Calculated properties

DFT-r2SCAN run on Ge1 Pt1 V1 (#11) finished: bulk modulus B0 = 200 GPa
DFT-PBEsol run on Cs4 Hg1 P2 (#166) finished: bulk modulus B0 = 14 GPa
PET-OMAD-S (machine-learned potential) run on HfW2N (P4/nmm) finished: bulk modulus B0 = 274 GPa
DFT (LDA) run on titanium disulfide (#137) finished: bulk modulus B0 = 28 GPa; vs experiment: TiS2 (P-3m1): bulk modulus = 45.9 GPa